Computed values

ωB97M(2)//PBE0-D3(BJ) run on the gas-phase reaction ScCp2(iBu) → ScCp2 + iBu (remark: not checked against measurements) finished: bond dissociation enthalpy at 298 K = 265.5 kJ/mol
PBE0-D3(BJ) run on gas-phase reaction SiH3(OiPr) → SiH2(OiPr) + H finished: bond dissociation enthalpy at 298 K = 364.3 kJ/mol, reaction entropy at 298 K and 1 bar = 116 J/(mol K)
ωB97M(2)//PBE0-D3(BJ) run on gas-phase reaction MoCl2(OiPr)3 → MoCl(OiPr)3 + Cl finished: bond dissociation enthalpy at 298 K = 297.7 kJ/mol
ωB97M-V//PBE0-D3(BJ) run on gas-phase reaction SiMe3(NH2) → SiMe2(NH2) + Me finished: bond dissociation enthalpy at 298 K = 390.4 kJ/mol, Gibbs energy of reaction at 298 K and 1 bar = 342 kJ/mol, Gibbs energy of reaction at 500 K and 1 bar = 310 kJ/mol, Gibbs energy of reaction at 700 K and 1 bar = 277 kJ/mol